formula  space group  case  functional  remark  result
Si(100)-(2×1), with one OH and one H on each dimer, and every OH on the same side of the row  -  band of the Mo-Cl stretch of Cl bonded to Mo (mixed with the skeletal bend at Mo bonded to Cl and three O; one mode per cell) at the reacting site after the step O-H* + MoO2Cl2 → O-MoO2Cl* + HCl, 1.2 nm² cell  GGA-PBEsol  the product may have lower forms  harmonic frequency 420 cm-1
InGaZnO4  P2/m  N on O's site next to W on In's site, Ga and Zn ordered in rows, charge +2, Cs symmetry, local vibrational mode: the only one, mainly a stretch of W-N  r²SCAN  its lab check passed, but had no case like this  harmonic vibrational frequency 918 cm-1; harmonic frequency ω with nitrogen-15 substituted for the defect's nitrogen-14 atom 891 cm-1
(101) surface of α-cristobalite SiO₂ with 4.9 Q³ silanols/nm²  -  band of the bend of OH bonded to Hf and Si (mixed with the bend of OH bonded to Si; motion of the slab's own bonds; the higher in wavenumber of 2 such; 2 modes per cell) at the reacting site before the step Hf-O-H* + SiCl4 → Hf-O-SiCl3* + HCl (earlier: HfCl4 binds at O-H and loses Cl as HCl, then H2O replaces the grafted group's Cl with OH, releasing HCl (three times)), 1.6 nm² surface cell  r2SCAN+rVV10  such values missed their lab check in r2SCAN+rVV10  intensity-weighted ⟨ν̃_harm⟩ 1004 cm-1
wurtzite gallium nitride  -  gallium-site lithium complexed with interstitial hydrogen (Li_Ga–Hᵢ), charge -1, C3v symmetry, local vibrational mode: the 2nd highest of 6, a bend or wag of H across its bond to N, 2-fold degenerate  HSE06 at r2SCAN's lattice  -  harmonic vibrational frequency 845 cm-1